Relaxed structures from a DFT study of the reaction O-Ta(NtBu)(NEtMe)2* + H2O → O-Ta(NtBu)(NEtMe)(OH)* + HNEtMe (co-reactant's ligand exchange; following O-H* + Ta(NtBu)(NEtMe)3 → O-Ta(NtBu)(NEtMe)2* + HNEtMe; the grafted Ta is bonded to one O of the surface) on α-cristobalite SiO2(101) with 4.9 single silanols per nm²

They can include metastable forms, forms that only their symmetry keeps from distorting, and reference structures, such as a clean host or a free molecule. Many lattices were held, and may come from another functional. Learned potentials proposed many of the starting structures, and made any amorphous part.

A slab (10 C, 42 H, 3 N, 65 O, 32 Si and 1 Ta atoms), relaxed in r2SCAN+rVV10 with the first 40 atoms held:
153
Lattice="12.8567 0 0 -2.0524 12.6918 0 0 0 27.5" pbc="T T F"
H 7.08 2.814 6
H 3.353 5.987 6
H -0.375 9.16 6
H 8.755 12.333 6
H 1.73 0.184 6.474
H 10.859 3.357 6.474
H 7.132 6.53 6.474
H 3.405 9.703 6.474
O 5.86 1.102 7.332
O 2.133 4.275 7.332
O 11.262 7.448 7.332
O 7.535 10.621 7.332
Si 6.589 2.542 7.355
Si 2.862 5.715 7.355
Si -0.866 8.888 7.355
Si 8.264 12.061 7.355
Si 2.254 0.294 7.843
O 9.266 0.518 7.774
Si 11.383 3.467 7.843
O 5.539 3.691 7.774
Si 7.656 6.64 7.843
O 1.812 6.864 7.774
Si 3.929 9.813 7.843
O 10.942 10.037 7.774
O 0 2.816 7.898
O 9.129 5.989 7.898
O 5.402 9.162 7.898
O 1.675 12.335 7.898
Si 5.232 0.017 8.345
O 2.383 1.84 8.29
Si 1.505 3.19 8.345
O 11.512 5.013 8.29
Si 10.634 6.363 8.345
O 7.785 8.186 8.29
Si 6.907 9.536 8.345
O 4.058 11.358 8.29
O 7.806 2.577 8.414
O 4.078 5.75 8.414
O 0.351 8.923 8.414
O 9.48 12.096 8.414
Si 9.105 1.72 8.85
Si 5.381 4.894 8.845
Si 10.775 11.24 8.847
O 10.41 2.671 8.866
O 6.68 5.853 8.863
Si 1.65 8.063 8.854
O 2.951 9.021 8.865
O -0.771 12.187 8.869
O 1.558 3.803 9.835
O 10.696 7.022 9.813
O 6.935 10.189 9.821
O 5.213 0.61 9.852
O 8.893 1.153 10.347
O 5.224 4.3 10.336
O 1.461 7.465 10.344
O 10.515 10.683 10.34
O 9.312 5.273 11.173
O 5.479 8.529 11.217
Si 4.636 0.396 11.348
O 0.207 2.068 11.273
Si 0.945 3.512 11.296
Si 10.053 6.71 11.251
Si 6.294 9.926 11.276
O 1.802 11.671 11.427
O -0.127 4.679 11.629
O 8.99 7.868 11.613
O 3.645 1.616 11.729
O 5.299 11.132 11.668
Si 5.76 4.549 11.843
Si 11.075 10.787 11.849
Si 9.46 1.332 11.852
Si 1.97 7.632 11.874
O -0.311 10.136 11.91
O 10.926 0.675 11.972
O 7.226 3.912 12.075
O 3.455 7.025 12.068
O 5.898 6.123 12.172
O 9.613 2.89 12.26
Si 8.774 4.267 12.33
Si 4.989 7.449 12.325
O 2.07 9.188 12.29
O 5.856 0.441 12.409
Si 12.443 1.047 12.373
O 2.105 3.583 12.418
O 11.218 6.722 12.373
O 7.477 9.887 12.38
Si 1.181 10.535 12.407
O -1.64 12.331 12.352
Si -0.337 5.832 12.746
Si 8.776 9.002 12.749
Si 3.472 2.803 12.833
O 4.717 3.829 12.83
O 0.948 6.81 12.827
O 10.069 9.973 12.823
Si 5.121 12.281 12.799
O 8.45 0.575 12.857
O 12.553 1.735 13.839
O 8.987 4.994 13.781
O 5.153 8.088 13.813
O 1.152 11.062 13.915
H -0.436 12.65 14.039
H 9.894 4.958 14.122
H 6.059 8.19 14.139
O -0.702 5.129 14.175
H 8.689 7.35 14.245
O 8.447 8.283 14.175
O 3.369 2.242 14.338
H -0.377 4.227 14.295
O 4.964 11.647 14.286
H 0.361 1.318 14.441
H 4.449 10.836 14.361
H 2.649 1.533 14.508
H 10.156 11.63 14.843
O 1.781 0.374 14.898
H 2.637 8.126 15.013
H 4.09 1.149 15.713
H 4.557 9.493 15.817
Ta 0.921 11.458 15.813
H 9.508 10.386 15.912
C 9.811 11.435 15.859
H 8.925 12.05 16.04
H 1.369 7.603 16.134
C 2.426 7.872 16.054
H 3.029 6.998 16.32
H 3.902 12.53 16.416
N 1.984 10.194 16.52
N 4.009 0.589 16.577
H 0.373 0.13 16.749
N -0.744 10.935 16.752
H 2.229 1.661 16.912
C 4.26 9.37 16.858
C 10.904 11.772 16.862
C 2.76 9.065 16.961
H 10.953 9.192 17.039
C 5.399 0.468 17.114
H 5.849 1.469 17.09
H -0.158 8.966 17.189
H 4.843 8.538 17.264
C -0.975 9.649 17.401
H 4.517 10.275 17.413
C 3.133 1.4 17.46
H 3.648 2.32 17.756
H 10.521 11.648 17.886
H 2.868 0.828 18.35
C 2.433 8.719 18.422
H -1.066 9.77 18.491
C 3.389 12.597 18.517
H 1.371 8.504 18.551
H 2.818 11.668 18.568
H 3.001 7.838 18.735
H 4.424 12.378 18.789
H 2.697 9.546 19.088
H 5.048 0.607 19.255

A slab (10 C, 42 H, 3 N, 65 O, 32 Si and 1 Ta atoms), relaxed in r2SCAN+rVV10 with the first 40 atoms held:
153
Lattice="12.8567 0 0 -2.0524 12.6918 0 0 0 27.5" pbc="T T F"
H 7.08 2.814 6
H 3.353 5.987 6
H -0.375 9.16 6
H 8.755 12.333 6
H 1.73 0.184 6.474
H 10.859 3.357 6.474
H 7.132 6.53 6.474
H 3.405 9.703 6.474
O 5.86 1.102 7.332
O 2.133 4.275 7.332
O 11.262 7.448 7.332
O 7.535 10.621 7.332
Si 6.589 2.542 7.355
Si 2.862 5.715 7.355
Si -0.866 8.888 7.355
Si 8.264 12.061 7.355
Si 2.254 0.295 7.843
O 9.267 0.518 7.773
Si 11.383 3.467 7.843
O 5.539 3.691 7.773
Si 7.656 6.64 7.843
O 1.812 6.864 7.773
Si 3.929 9.813 7.843
O 10.941 10.037 7.773
O 0 2.816 7.898
O 9.129 5.989 7.898
O 5.402 9.162 7.898
O 1.675 12.335 7.898
Si 5.232 0.017 8.345
O 2.383 1.84 8.29
Si 1.505 3.19 8.345
O 11.512 5.013 8.29
Si 10.634 6.363 8.345
O 7.785 8.186 8.29
Si 6.907 9.536 8.345
O 4.058 11.358 8.29
O 7.806 2.577 8.414
O 4.078 5.75 8.414
O 0.351 8.923 8.414
O 9.481 12.096 8.414
Si 9.096 1.721 8.841
O 10.412 2.663 8.872
Si 5.383 4.893 8.855
O 6.683 5.851 8.865
Si 1.652 8.066 8.857
O 2.956 9.02 8.865
Si 10.78 11.239 8.856
O -0.775 12.195 8.867
O 5.245 0.648 9.831
O 1.514 3.804 9.838
O 10.67 6.991 9.829
O 6.967 10.178 9.818
O 8.785 1.165 10.323
O 5.235 4.322 10.361
O 1.472 7.493 10.358
O 10.584 10.679 10.36
O 9.363 5.207 11.246
O 5.551 8.433 11.177
Si 6.303 9.866 11.246
Si 4.638 0.376 11.303
O 0.178 2.103 11.337
Si 0.925 3.545 11.317
Si 10.055 6.676 11.282
O 1.801 11.652 11.277
O 8.97 7.818 11.649
O 5.246 11.033 11.587
O 3.636 1.575 11.7
O -0.117 4.72 11.691
O 10.866 0.609 11.778
Si 9.386 1.248 11.813
Si 5.753 4.507 11.888
Si 1.974 7.683 11.889
Si 11.084 10.816 11.896
O 7.233 3.899 12.116
O 3.458 7.073 12.095
O -0.29 10.224 12.08
Si 12.331 1.025 12.315
O 9.57 2.778 12.337
O 5.848 6.067 12.3
Si 5.003 7.441 12.344
O 2.075 9.237 12.308
O 5.846 0.381 12.381
O 2.131 3.602 12.386
Si 8.789 4.205 12.392
O 11.219 6.742 12.398
O 7.465 9.873 12.373
Si 1.247 10.626 12.412
O -1.707 12.366 12.377
Si 8.768 8.992 12.749
Si 5.069 12.154 12.746
O 8.431 0.419 12.815
Si 3.434 2.739 12.81
O 4.733 3.71 12.849
Si -0.326 5.881 12.814
O 0.96 6.864 12.846
O 10.058 9.962 12.817
O 12.188 1.649 13.827
O 5.207 8.193 13.785
H 11.425 2.235 13.918
O 9.026 4.895 13.852
O 1.43 11.29 13.854
H 9.949 4.955 14.149
H 6.116 8.187 14.122
H 4.844 10.438 14.146
O 8.408 8.324 14.195
O 4.817 11.406 14.164
O 3.099 2.173 14.281
O -0.691 5.246 14.252
H 8.751 7.438 14.359
H 6.505 2.105 14.475
H -0.044 4.638 14.711
H 3.741 1.625 14.817
H 10.865 11.985 14.931
H 0.405 2.644 14.995
H 1.787 8.273 15.029
H 1.754 3.276 15.215
H 7.439 0.908 15.397
O 0.815 3.415 15.426
C 6.874 1.839 15.471
H 10.075 10.557 15.622
H 4.722 3.463 15.655
H -0.388 10.194 15.727
Ta 1.89 11.787 15.697
H 7.551 2.633 15.804
H 3.29 7.716 15.766
C 10.712 11.415 15.85
N 4.779 0.674 15.962
C 2.249 7.973 15.974
H 1.737 7.073 16.328
H 4.745 9.36 16.45
C -0.813 10.941 16.414
C 5.708 1.682 16.451
C 5.004 3.037 16.619
N 2.86 10.312 16.596
H 4.8 11.122 16.565
N 0.169 12.012 16.604
H 10.18 12.051 16.561
C 4.275 10.236 16.919
H 0.953 0.977 16.996
C 2.14 9.098 16.997
H 5.679 3.742 17.114
H 4.104 2.935 17.232
H 1.085 9.339 17.161
H -0.979 10.422 17.372
C 1.755 0.396 17.464
H 6.748 0.275 17.741
H 2.58 1.072 17.68
C 6.233 1.234 17.82
H 2.526 8.769 17.974
H 4.419 10.149 18.006
H 6.933 1.972 18.224
H -0.679 12.683 18.413
H 5.403 1.12 18.524

A slab (10 C, 42 H, 3 N, 65 O, 32 Si and 1 Ta atoms), relaxed in r2SCAN+rVV10 with the first 40 atoms held:
153
Lattice="12.8567 0 0 -2.0524 12.6918 0 0 0 27.5" pbc="T T F"
H 7.08 2.814 6
H 3.353 5.987 6
H -0.375 9.16 6
H 8.755 12.333 6
H 1.73 0.184 6.474
H 10.859 3.357 6.474
H 7.132 6.53 6.474
H 3.405 9.703 6.474
O 5.86 1.102 7.332
O 2.133 4.275 7.332
O 11.262 7.448 7.332
O 7.535 10.621 7.332
Si 6.589 2.542 7.355
Si 2.862 5.715 7.355
Si -0.866 8.888 7.355
Si 8.264 12.061 7.355
Si 2.254 0.295 7.843
O 9.267 0.518 7.773
Si 11.383 3.467 7.843
O 5.539 3.691 7.773
Si 7.656 6.64 7.843
O 1.812 6.864 7.773
Si 3.929 9.813 7.843
O 10.941 10.037 7.773
O 0 2.816 7.898
O 9.129 5.989 7.898
O 5.402 9.162 7.898
O 1.675 12.335 7.898
Si 5.232 0.017 8.345
O 2.383 1.84 8.29
Si 1.505 3.19 8.345
O 11.512 5.013 8.29
Si 10.634 6.363 8.345
O 7.785 8.186 8.29
Si 6.907 9.536 8.345
O 4.058 11.358 8.29
O 7.806 2.577 8.414
O 4.078 5.75 8.414
O 0.351 8.923 8.414
O 9.481 12.096 8.414
Si 9.098 1.722 8.842
O 10.412 2.664 8.871
Si 5.383 4.893 8.853
O 6.683 5.852 8.865
Si 1.651 8.065 8.854
O 2.955 9.019 8.865
Si 10.778 11.239 8.855
O -0.775 12.193 8.867
O 5.252 0.657 9.831
O 1.503 3.792 9.842
O 10.676 7 9.824
O 6.968 10.176 9.82
O 8.801 1.164 10.327
O 5.239 4.32 10.358
O 1.469 7.48 10.35
O 10.567 10.681 10.359
O 9.382 5.205 11.235
O 5.564 8.429 11.185
O 1.81 11.636 11.219
Si 4.646 0.361 11.3
Si 0.934 3.536 11.33
Si 10.065 6.677 11.275
Si 6.316 9.862 11.254
O 0.194 2.091 11.381
O 8.973 7.811 11.644
O 5.263 11.027 11.607
O 3.639 1.548 11.729
O -0.111 4.707 11.708
O 10.874 0.605 11.805
Si 9.396 1.253 11.819
Si 5.767 4.502 11.881
Si 1.983 7.668 11.877
Si 11.085 10.8 11.889
O -0.285 10.2 12.029
O 7.251 3.9 12.102
O 3.466 7.058 12.074
Si 12.342 1.004 12.347
O 9.588 2.784 12.336
O 5.858 6.062 12.299
Si 5.007 7.432 12.341
O 2.087 9.226 12.283
O 5.841 0.345 12.391
O 2.156 3.606 12.378
Si 8.805 4.208 12.384
O 11.233 6.751 12.385
O 7.483 9.869 12.375
Si 1.251 10.611 12.35
O -1.699 12.341 12.395
O 8.428 0.44 12.822
Si 3.45 2.735 12.818
O 4.753 3.698 12.839
Si -0.322 5.883 12.814
O 0.972 6.856 12.842
Si 8.777 8.977 12.754
O 10.076 9.941 12.825
Si 5.084 12.149 12.764
O 9.037 4.908 13.84
O 5.185 8.176 13.79
O 1.428 11.303 13.778
O 12.204 1.601 13.872
H 11.423 2.159 13.984
H 9.959 4.965 14.141
H 6.087 8.164 14.146
O 8.419 8.299 14.194
H 4.87 10.444 14.168
O 4.887 11.411 14.198
O 3.11 2.214 14.303
O -0.701 5.271 14.258
H 8.742 7.402 14.339
H 6.028 2.357 14.643
H -0.052 4.659 14.714
H 3.682 1.597 14.85
H 0.416 2.673 15.007
H 1.032 8.251 15.117
H 7.11 1.071 15.218
H 1.759 3.327 15.175
H 10.874 11.452 15.223
H -0.707 10.23 15.254
O 0.824 3.463 15.404
C 6.518 1.936 15.524
Ta 1.593 11.737 15.668
H 2.468 7.538 15.849
H 7.199 2.693 15.926
C -1.198 11.011 15.85
N 4.537 0.578 16.033
C 1.465 7.917 16.064
H 4.248 3.286 16.28
N -0.242 12.034 16.267
H 0.862 7.083 16.433
H 4.104 9.037 16.384
H 0.27 0.737 16.479
H 4.349 10.782 16.511
C 5.494 1.521 16.587
N 2.338 10.181 16.636
H -1.674 10.513 16.705
H 1.876 1.306 16.937
C 3.754 9.95 16.885
C 1.2 0.451 16.993
C 4.744 2.759 17.098
C 1.5 9.06 17.071
H 0.482 9.424 17.248
H 6.809 0.008 17.418
H 5.443 3.452 17.576
C 6.225 0.864 17.762
H 3.989 2.468 17.834
H 1.869 8.703 18.044
H 3.946 9.841 17.962
H 6.908 1.576 18.235
C 0.91 0.117 18.45
H 5.508 0.517 18.511
H -1.83 11.964 18.544
H 0.454 0.975 18.951
H -0.216 12.555 18.973

A slab (10 C, 42 H, 3 N, 65 O, 32 Si and 1 Ta atoms), relaxed in r2SCAN+rVV10 with the first 40 atoms held:
153
Lattice="12.8567 0 0 -2.0524 12.6918 0 0 0 27.5" pbc="T T F"
H 7.08 2.814 6
H 3.353 5.987 6
H -0.375 9.16 6
H 8.755 12.333 6
H 1.73 0.184 6.474
H 10.859 3.357 6.474
H 7.132 6.53 6.474
H 3.405 9.703 6.474
O 5.86 1.102 7.332
O 2.133 4.275 7.332
O 11.262 7.448 7.332
O 7.535 10.621 7.332
Si 6.589 2.542 7.355
Si 2.862 5.715 7.355
Si -0.866 8.888 7.355
Si 8.264 12.061 7.355
Si 2.254 0.295 7.843
O 9.267 0.518 7.773
Si 11.383 3.467 7.843
O 5.539 3.691 7.773
Si 7.656 6.64 7.843
O 1.812 6.864 7.773
Si 3.929 9.813 7.843
O 10.941 10.037 7.773
O 0 2.816 7.898
O 9.129 5.989 7.898
O 5.402 9.162 7.898
O 1.675 12.335 7.898
Si 5.232 0.017 8.345
O 2.383 1.84 8.29
Si 1.505 3.19 8.345
O 11.512 5.013 8.29
Si 10.634 6.363 8.345
O 7.785 8.186 8.29
Si 6.907 9.536 8.345
O 4.058 11.358 8.29
O 7.806 2.577 8.414
O 4.078 5.75 8.414
O 0.351 8.923 8.414
O 9.481 12.096 8.414
Si 9.112 1.724 8.843
Si 10.773 11.236 8.843
O 10.409 2.682 8.864
Si 5.378 4.891 8.858
O 6.68 5.848 8.865
Si 1.647 8.065 8.856
O 2.956 9.016 8.867
O -0.773 12.184 8.869
O 1.554 3.851 9.813
O 10.679 7.017 9.817
O 6.934 10.145 9.84
O 5.239 0.601 9.859
O 8.966 1.149 10.344
O 10.48 10.647 10.314
O 5.203 4.313 10.359
O 1.425 7.503 10.354
O 0.216 2.089 11.192
O 9.209 5.335 11.181
Si 4.629 0.343 11.338
Si 0.932 3.542 11.263
Si 10.011 6.739 11.251
O 5.5 8.509 11.323
Si 6.306 9.911 11.302
O 1.816 11.611 11.354
O -0.147 4.692 11.626
O 8.986 7.93 11.612
O 5.322 11.149 11.636
O 3.627 1.548 11.721
Si 9.515 1.398 11.846
O -0.322 10.098 11.829
Si 11.082 10.788 11.805
Si 5.695 4.505 11.894
Si 1.919 7.654 11.889
O 3.399 7.028 12.043
O 10.973 0.766 12.098
O 7.18 3.903 12.115
O 9.61 2.962 12.222
O -1.596 12.342 12.215
Si 12.543 1.062 12.335
Si 8.722 4.306 12.34
O 5.795 6.072 12.285
O 5.828 0.369 12.44
O 2.098 3.587 12.373
O 11.168 6.712 12.381
Si 4.919 7.426 12.388
O 2.029 9.191 12.374
O 7.479 9.93 12.418
Si 1.134 10.553 12.39
Si -0.379 5.836 12.749
Si 5.168 12.315 12.74
O 8.464 0.643 12.815
Si 3.39 2.715 12.829
O 0.9 6.82 12.837
Si 8.791 9.048 12.766
O 10.075 10.03 12.825
O 4.679 3.701 12.86
O -0.061 1.738 13.795
O 8.95 5.005 13.798
O 1.007 11.164 13.847
O 4.961 8.054 13.892
H 0.85 1.685 14.137
H 9.859 4.963 14.132
O -0.752 5.137 14.176
O 8.495 8.34 14.2
O 5.124 11.642 14.238
O 2.978 2.128 14.273
H 8.745 7.411 14.287
H 5.834 8.213 14.272
H -0.349 4.279 14.358
H 3.492 1.468 14.817
H 5.885 11.831 14.794
H 3.11 9.487 14.906
H 3.881 10.842 14.911
H 10.491 12.021 14.861
H -1.414 10.541 15.043
H 6.624 1.255 15.217
H 5.493 2.614 15.187
O 3.141 10.351 15.338
C -1.75 11.443 15.563
C 6.074 1.961 15.843
Ta 1.223 11.545 15.778
H -0.514 8.406 15.889
N -0.621 12.233 16.028
N 4.24 0.351 16.122
H 0.095 1.125 16.344
H 6.797 2.583 16.38
H 10.453 11.118 16.386
H 1.792 1.479 16.698
C 1.015 0.717 16.789
C 5.167 1.213 16.828
H 3.757 2.857 16.989
C -0.374 8.222 16.96
H 0.442 7.504 17.068
H 4.534 12.306 17.204
H 11.571 7.753 17.343
N 1.163 10.168 17.254
C 4.371 2.237 17.648
H -0.908 10.219 17.564
H 2.459 8.536 17.716
C -0.076 9.527 17.696
H 3.227 10.124 17.696
C 6.025 0.364 17.772
C 2.309 9.6 17.952
H 5.048 2.892 18.204
C 0.778 0.408 18.264
H 6.737 0.985 18.324
H 3.715 1.727 18.359
H 10.794 12.353 18.398
H 3.337 12.53 18.489
H 1.693 0.02 18.72
H 0.475 1.311 18.804
H -0.009 9.328 18.777
H 2.162 9.677 19.039

A slab (10 C, 42 H, 3 N, 65 O, 32 Si and 1 Ta atoms), relaxed in r2SCAN+rVV10 with the first 40 atoms held:
153
Lattice="12.8567 0 0 -2.0524 12.6918 0 0 0 27.5" pbc="T T F"
H 7.08 2.814 6
H 3.353 5.987 6
H -0.375 9.16 6
H 8.755 12.333 6
H 1.73 0.184 6.474
H 10.859 3.357 6.474
H 7.132 6.53 6.474
H 3.405 9.703 6.474
O 5.86 1.102 7.332
O 2.133 4.275 7.332
O 11.262 7.448 7.332
O 7.535 10.621 7.332
Si 6.589 2.542 7.355
Si 2.862 5.715 7.355
Si -0.866 8.888 7.355
Si 8.264 12.061 7.355
Si 2.254 0.294 7.843
O 9.266 0.518 7.774
Si 11.383 3.467 7.843
O 5.539 3.691 7.774
Si 7.656 6.64 7.843
O 1.812 6.864 7.774
Si 3.929 9.813 7.843
O 10.942 10.037 7.774
O 0 2.816 7.898
O 9.129 5.989 7.898
O 5.402 9.162 7.898
O 1.675 12.335 7.898
Si 5.232 0.017 8.345
O 2.383 1.84 8.29
Si 1.505 3.19 8.345
O 11.512 5.013 8.29
Si 10.634 6.363 8.345
O 7.785 8.186 8.29
Si 6.907 9.536 8.345
O 4.058 11.358 8.29
O 7.806 2.577 8.414
O 4.078 5.75 8.414
O 0.351 8.923 8.414
O 9.48 12.096 8.414
Si 1.645 8.063 8.847
Si 10.779 11.239 8.845
Si 9.109 1.721 8.853
O 10.409 2.678 8.865
Si 5.379 4.892 8.854
O 6.681 5.85 8.865
O 2.954 9.015 8.87
O -0.773 12.191 8.869
O 5.264 0.665 9.825
O 1.548 3.832 9.822
O 10.673 7.011 9.823
O 6.896 10.131 9.853
O 5.207 4.303 10.347
O 1.385 7.465 10.321
O 10.554 10.656 10.334
O 8.96 1.147 10.358
O 0.164 2.104 11.227
O 9.254 5.315 11.222
O 1.883 11.62 11.238
Si 4.649 0.381 11.288
Si 0.91 3.541 11.268
Si 10.039 6.729 11.272
Si 6.333 9.91 11.353
O 5.557 8.502 11.452
O -0.143 4.711 11.628
O 3.592 1.542 11.674
O 9.015 7.918 11.655
O 5.339 11.122 11.744
Si 1.973 7.609 11.82
Si -1.704 10.822 11.826
Si 9.482 1.36 11.879
Si 5.713 4.501 11.875
O 3.436 6.943 11.873
O -0.235 10.17 11.918
O 10.949 0.727 12.12
O 7.191 3.877 12.09
O 2.124 9.164 12.235
O -1.571 12.376 12.247
O 9.603 2.925 12.262
O 5.822 6.05 12.29
Si 1.293 10.546 12.301
O 5.831 0.441 12.392
Si 12.507 1.064 12.364
O 2.073 3.57 12.389
Si 8.726 4.278 12.357
O 11.21 6.735 12.389
Si 4.898 7.38 12.431
O 7.571 9.972 12.402
O 8.438 0.606 12.85
Si 3.393 2.718 12.777
O 4.683 3.687 12.824
Si -0.335 5.861 12.751
O 0.955 6.832 12.818
Si 8.867 9.079 12.77
O 10.163 10.04 12.84
Si 5.106 12.31 12.813
O -0.105 1.72 13.84
O 8.906 4.978 13.823
O 1.396 11.181 13.769
O 4.728 7.846 13.946
H 0.807 1.662 14.169
O 3.041 2.11 14.241
H 9.809 4.971 14.171
O -0.676 5.177 14.194
H 8.569 7.467 14.294
O 8.645 8.429 14.251
O 4.891 11.685 14.301
H -0.293 4.307 14.359
H 5.324 8.439 14.479
H 3.69 1.552 14.718
H 5.792 2.525 14.695
H 4.188 12.095 14.85
H 7.176 1.463 15.02
H 2.516 7.908 15.1
H 7.101 9.317 15.122
H 5.896 10.319 15.061
H -1.091 10.612 15.172
O 6.183 9.453 15.406
H 10.666 11.969 15.353
C 6.428 2.113 15.48
Ta 1.529 11.686 15.625
H 1.177 6.933 15.737
H 0.425 9.216 15.764
H 6.964 2.947 15.943
C -1.391 11.411 15.859
N 4.764 0.331 15.957
C 1.917 7.697 15.989
N -0.272 12.304 16.158
H 0.425 1.154 16.54
C 5.611 1.368 16.543
C 1.215 8.953 16.485
H 4.057 2.895 16.59
N 2.105 10.111 16.644
H 2.121 1.572 16.779
H 2.581 7.285 16.752
H 11.048 10.938 16.757
C 1.382 0.782 16.935
H 3.93 9.142 17.102
H 5.141 12.655 17.051
C 4.723 2.375 17.283
H 0.701 8.754 17.44
C 6.571 0.716 17.543
C 3.226 9.863 17.533
H 3.766 10.791 17.714
H 5.343 3.125 17.782
H 7.23 1.471 17.979
H 4.119 1.866 18.04
H 6.014 0.237 18.353
C 1.247 0.492 18.425
H 2.875 9.468 18.498
H -1.549 12.405 18.616
H 2.204 0.154 18.833
H 0.938 1.39 18.966

A slab (10 C, 40 H, 3 N, 64 O, 32 Si and 1 Ta atoms), relaxed in r2SCAN+rVV10 with the first 40 atoms held:
150
Lattice="12.8567 0 0 -2.0524 12.6918 0 0 0 27.5" pbc="T T F"
H 7.08 2.814 6
H 3.353 5.987 6
H -0.375 9.16 6
H 8.755 12.333 6
H 1.73 0.184 6.474
H 10.859 3.357 6.474
H 7.132 6.53 6.474
H 3.405 9.703 6.474
O 5.86 1.102 7.332
O 2.133 4.275 7.332
O 11.262 7.448 7.332
O 7.535 10.621 7.332
Si 6.589 2.542 7.355
Si 2.862 5.715 7.355
Si -0.866 8.888 7.355
Si 8.264 12.061 7.355
Si 2.254 0.295 7.843
O 9.267 0.518 7.773
Si 11.383 3.467 7.843
O 5.539 3.691 7.773
Si 7.656 6.64 7.843
O 1.812 6.864 7.773
Si 3.929 9.813 7.843
O 10.941 10.037 7.773
O 0 2.816 7.898
O 9.129 5.989 7.898
O 5.402 9.162 7.898
O 1.675 12.335 7.898
Si 5.232 0.017 8.345
O 2.383 1.84 8.29
Si 1.505 3.19 8.345
O 11.512 5.013 8.29
Si 10.634 6.363 8.345
O 7.785 8.186 8.29
Si 6.907 9.536 8.345
O 4.058 11.358 8.29
O 7.806 2.577 8.414
O 4.078 5.75 8.414
O 0.351 8.923 8.414
O 9.481 12.096 8.414
Si 10.776 11.238 8.849
Si 9.108 1.719 8.856
O 10.408 2.678 8.865
Si 5.378 4.893 8.855
O 6.682 5.847 8.865
Si 1.651 8.066 8.853
O 2.955 9.019 8.866
O -0.774 12.189 8.868
O 5.238 0.652 9.833
O 1.518 3.835 9.819
O 10.666 7 9.825
O 6.943 10.17 9.825
O 10.53 10.656 10.335
O 8.942 1.151 10.361
O 5.188 4.334 10.362
O 1.455 7.494 10.351
O 0.105 2.13 11.243
O 9.208 5.315 11.219
O 5.477 8.499 11.229
O 1.743 11.673 11.23
Si 4.592 0.393 11.293
Si 0.861 3.565 11.26
Si 9.987 6.735 11.257
Si 6.266 9.916 11.26
O -0.183 4.753 11.601
O 8.957 7.932 11.59
O 5.248 11.122 11.583
O 3.589 1.605 11.671
Si 9.406 1.352 11.903
Si 5.658 4.537 11.9
Si 1.92 7.699 11.889
Si 11.047 10.828 11.857
O -0.341 10.185 12.011
O 7.132 3.928 12.145
O 3.396 7.091 12.133
O 10.883 0.757 12.173
O 9.507 2.918 12.296
O 5.775 6.102 12.295
O 2.028 9.257 12.297
Si 1.179 10.636 12.348
O -1.673 12.385 12.268
O 5.766 0.38 12.407
Si 12.444 1.096 12.389
O 2.028 3.615 12.37
Si 8.68 4.299 12.376
O 11.138 6.752 12.397
Si 4.938 7.479 12.374
O 7.422 9.922 12.394
Si -0.395 5.885 12.741
Si 8.738 9.049 12.744
O 8.35 0.558 12.832
Si 3.337 2.755 12.791
O 0.875 6.884 12.822
O 10.015 10.041 12.833
Si 5.046 12.225 12.759
O 4.616 3.751 12.853
O 8.909 5.023 13.825
O 5.132 8.199 13.832
O 1.307 11.332 13.78
O -0.138 1.764 13.853
H 0.791 1.758 14.144
O 2.921 2.145 14.227
H 9.816 4.974 14.163
O -0.73 5.172 14.171
H 8.681 7.386 14.237
H 6.04 8.202 14.17
O 8.414 8.312 14.162
H 4.844 10.501 14.154
O 4.878 11.467 14.186
H -0.351 4.297 14.319
H 5.892 2.377 14.663
H 3.522 1.595 14.806
H 0.733 8.371 15.084
H 6.962 1.086 15.248
H -0.976 10.388 15.238
H 10.646 11.65 15.211
C 6.371 1.954 15.549
Ta 1.398 11.793 15.666
H 2.151 7.604 15.796
C -1.432 11.191 15.834
N 4.39 0.597 16.044
H 7.052 2.708 15.956
C 1.157 8.001 16.022
N -0.436 12.184 16.226
H 4.051 3.277 16.263
H 0.534 7.171 16.368
H 3.829 9.054 16.37
H 0.106 0.91 16.507
H 4.105 10.792 16.526
C 5.336 1.545 16.602
N 2.086 10.226 16.653
H 10.943 10.717 16.699
H 1.748 1.466 16.857
C 3.498 9.962 16.891
C 1.062 0.622 16.967
C 4.57 2.784 17.089
C 1.22 9.117 17.058
H 0.21 9.502 17.243
H 6.65 0.047 17.461
H 5.262 3.503 17.538
C 6.051 0.898 17.792
H 3.831 2.498 17.842
H 1.576 8.726 18.023
H 3.696 9.833 17.964
H 6.719 1.619 18.275
C 0.862 0.31 18.445
H 5.324 0.547 18.529
H -1.866 12.155 18.591
H 1.82 0.068 18.912
H 0.432 1.171 18.964
